{"formula": "Nb2RuPt3Si4", "sg": "P-4m2", "case": "at a pressure of 15 GPa", "xc": "DFT-PBEsol", "optical reflectance for 589 nm light [%]": 53.13, "n(589 nm)": 3.964, "extinction coefficient k at 589 nm": 3.031, "n(193 nm)": 1.974, "extinction coefficient k at 193 nm": 2.165}
{"formula": "GdPtPO", "sg": "P4/nmm", "xc": "DFT-PBEsol", "optical reflectance for 589 nm light [%]": 22.96, "n(589 nm)": 2.757, "extinction coefficient k at 589 nm": 0.445, "n(193 nm)": 2.193, "extinction coefficient k at 193 nm": 1.529}
{"formula": "CdCuZn2O4", "sg": "P2/m", "xc": "DFT (r2SCAN)", "optical reflectance for 589 nm light [%]": 11.36, "n(589 nm)": 1.807, "extinction coefficient k at 589 nm": 0.524, "n(193 nm)": 1.906, "extinction coefficient k at 193 nm": 0.820}
{"formula": "TiNi3SiGe", "sg": "P-6m2", "xc": "DFT (r2SCAN)", "optical reflectance for 589 nm light [%]": 45.25, "n(589 nm)": 3.273, "extinction coefficient k at 589 nm": 2.378, "n(193 nm)": 1.858, "extinction coefficient k at 193 nm": 2.362}
{"formula": "HgTe", "sg": "P63/mmc", "case": "at 4 GPa", "xc": "DFT (r2SCAN)", "remark": "doubtful: two programs disagree under PBEsol", "optical reflectance for 589 nm light [%]": 32.58, "extinction coefficient k at 589 nm": 0.986}
{"formula": "Mo2Si", "sg": "P-62m", "xc": "DFT-PBEsol", "optical reflectance for 589 nm light [%]": 59.99, "n(589 nm)": 3.850, "extinction coefficient k at 589 nm": 3.869, "n(193 nm)": 1.595, "extinction coefficient k at 193 nm": 2.409}
{"formula": "SrCaSn2O6", "sg": "P4/mmm", "xc": "DFT-PBEsol", "optical reflectance for 589 nm light [%]": 13.77, "n(589 nm)": 2.180, "extinction coefficient k at 589 nm": 0.001, "n(193 nm)": 2.432, "extinction coefficient k at 193 nm": 1.255}
{"formula": "NiGaO3", "sg": "P6_3/mmc", "xc": "DFT (r2SCAN)", "optical reflectance for 589 nm light [%]": 28.01, "n(589 nm)": 2.110, "extinction coefficient k at 589 nm": 1.432, "n(193 nm)": 1.316, "extinction coefficient k at 193 nm": 0.822}
{"formula": "Au3Ge", "sg": "Pmmn", "xc": "DFT (r2SCAN)", "optical reflectance for 589 nm light [%]": 67.74, "extinction coefficient k at 589 nm": 4.540, "extinction coefficient k at 193 nm": 1.819}
{"formula": "Cu2SiSe3", "sg": "Cm", "case": "ordered variant in Imm2", "xc": "DFT-PBEsol", "optical reflectance for 589 nm light [%]": 33.18, "n(589 nm)": 3.455, "extinction coefficient k at 589 nm": 0.915, "n(193 nm)": 2.230, "extinction coefficient k at 193 nm": 2.013}
{"formula": "Ni5AgP", "sg": "P4/mmm", "xc": "DFT-PBEsol", "optical reflectance for 589 nm light [%]": 59.88, "n(589 nm)": 2.361, "extinction coefficient k at 589 nm": 3.499, "n(193 nm)": 1.560, "extinction coefficient k at 193 nm": 1.744}
{"formula": "La2Ir3RhGe4", "sg": "P-4m2", "case": "at 20 GPa", "xc": "DFT (r2SCAN)", "optical reflectance for 589 nm light [%]": 50.04, "extinction coefficient k at 589 nm": 2.831, "n(193 nm)": 1.990, "extinction coefficient k at 193 nm": 1.744}
{"formula": "Mn5Co", "sg": "P-62m", "case": "+4.5% shear deformation between [0001] and [11-20]", "xc": "r²SCAN-L", "optical reflectance for 589 nm light [%]": 73.13, "n(589 nm)": 4.744, "extinction coefficient k at 589 nm": 6.133, "n(193 nm)": 1.002, "extinction coefficient k at 193 nm": 1.986}
{"formula": "Pt5Au", "sg": "Cmmm", "case": "on the lattice of Pt5Ni", "xc": "DFT-PBEsol", "optical reflectance for 589 nm light [%]": 75.78, "n(589 nm)": 2.095, "extinction coefficient k at 589 nm": 5.003, "n(193 nm)": 1.352, "extinction coefficient k at 193 nm": 1.340}
{"formula": "Nb6CoPt", "sg": "Pm-3", "xc": "DFT-PBEsol", "optical reflectance for 589 nm light [%]": 67.13, "n(589 nm)": 3.269, "extinction coefficient k at 589 nm": 4.643, "n(193 nm)": 1.445, "extinction coefficient k at 193 nm": 2.779}
{"formula": "Ti6TlInN2", "sg": "P4/mmm", "xc": "TPSS", "optical reflectance for 589 nm light [%]": 55.98, "n(589 nm)": 4.368, "extinction coefficient k at 589 nm": 3.299, "n(193 nm)": 1.271, "extinction coefficient k at 193 nm": 2.371}
{"formula": "LuCuNiGe2", "sg": "I-4m2", "xc": "DFT (r2SCAN)", "optical reflectance for 589 nm light [%]": 42.61, "n(589 nm)": 2.542, "extinction coefficient k at 589 nm": 2.274, "n(193 nm)": 1.704, "extinction coefficient k at 193 nm": 2.338}
{"formula": "Ru2NiAl3", "sg": "P4/mmm", "xc": "DFT (r2SCAN)", "optical reflectance for 589 nm light [%]": 43.25, "n(589 nm)": 2.248, "extinction coefficient k at 589 nm": 2.301, "n(193 nm)": 2.261, "extinction coefficient k at 193 nm": 1.547}
{"formula": "MgTaRu2", "sg": "P4/mmm", "xc": "WC", "optical reflectance for 589 nm light [%]": 54.67, "n(589 nm)": 4.450, "extinction coefficient k at 589 nm": 3.093, "n(193 nm)": 1.337, "extinction coefficient k at 193 nm": 2.635}
{"formula": "bcc Cr", "case": "+1% isotropic strain within the (001) plane", "xc": "DFT (r2SCAN)", "optical reflectance for 589 nm light [%]": 62.49, "n(589 nm)": 4.966, "n(193 nm)": 0.528, "experiment": "unstrained Cr (Im-3m): refractive index = 3.281 (at 668 nm, polished bulk mirror, reflected-light polarimetry)"}
{"formula": "In3AlP2Sb2", "sg": "P3m1", "case": "+1% biaxial strain in the (10-10) plane", "xc": "DFT (r2SCAN)", "optical reflectance for 589 nm light [%]": 36.17, "n(589 nm)": 3.953, "n(193 nm)": 1.111, "extinction coefficient k at 193 nm": 2.341}
{"formula": "ZrTiNi2Au2Al2", "sg": "P3m1", "xc": "DFT (r2SCAN)", "optical reflectance for 589 nm light [%]": 50.94, "n(589 nm)": 3.969, "extinction coefficient k at 589 nm": 2.769, "n(193 nm)": 1.603, "extinction coefficient k at 193 nm": 2.176}
{"formula": "YLuAl2O6", "sg": "P-3m1", "xc": "HSE06+BSE", "optical reflectance for 589 nm light [%]": 10.10, "n(589 nm)": 1.932}
{"formula": "Co5Pd4", "sg": "I4/mmm", "xc": "DFT-PBEsol", "optical reflectance for 589 nm light [%]": 72.53, "n(589 nm)": 2.171, "n(193 nm)": 1.038, "extinction coefficient k at 193 nm": 1.864}
{"formula": "WTi2S6", "sg": "P-31m", "xc": "DFT (r2SCAN)", "optical reflectance for 589 nm light [%]": 46.04, "n(589 nm)": 3.144, "extinction coefficient k at 589 nm": 2.477, "n(193 nm)": 1.680, "extinction coefficient k at 193 nm": 1.637}
{"formula": "BaAgPSe4", "sg": "I-4", "xc": "DFT (r2SCAN)", "remark": "doubtful: it relaxed to a cell whose proportions differ from the given one's by over 8%", "optical reflectance for 589 nm light [%]": 23.99, "n(589 nm)": 2.894, "extinction coefficient k at 589 nm": 0.257, "n(193 nm)": 1.862, "extinction coefficient k at 193 nm": 1.206}
{"formula": "WAu5", "sg": "P-62m", "case": "+2.4% isotropic strain within the (0001) plane", "xc": "DFT (r2SCAN)", "optical reflectance for 589 nm light [%]": 47.97, "n(589 nm)": 3.830, "extinction coefficient k at 589 nm": 2.473, "extinction coefficient k at 193 nm": 2.039}
{"formula": "CdHfF6", "sg": "P4/mmm", "case": "under biaxial strain of -2.25% in the (001) plane, other dimensions fixed", "xc": "DFT-PBEsol", "remark": "doubtful: the smearing may have much effect on the result", "optical reflectance for 589 nm light [%]": 2.144, "n(589 nm)": 1.343, "extinction coefficient k at 589 nm": 0.011}
{"formula": "Ta2O5", "sg": "C2/m", "case": "at a pressure of 12 GPa", "xc": "DFT-PBEsol", "remark": "doubtful: two programs disagree under PBEsol", "optical reflectance for 589 nm light [%]": 19.37, "extinction coefficient k at 193 nm": 1.222}
{"formula": "Sr2HgGe", "sg": "Fm-3m", "xc": "DFT-PBEsol", "optical reflectance for 589 nm light [%]": 61.30, "n(589 nm)": 2.706}
{"formula": "In2Al2PAs3", "sg": "Cmmm", "xc": "r²SCAN+rVV10", "optical reflectance for 589 nm light [%]": 43.87, "n(589 nm)": 4.618, "n(193 nm)": 1.318, "extinction coefficient k at 193 nm": 2.291}
{"formula": "YMn2O6", "sg": "P-31m", "xc": "DFT-PBEsol", "remark": "doubtful: two programs disagree under PBEsol", "optical reflectance for 589 nm light [%]": 30.34, "n(589 nm)": 3.406, "extinction coefficient k at 589 nm": 0.383, "extinction coefficient k at 193 nm": 1.565}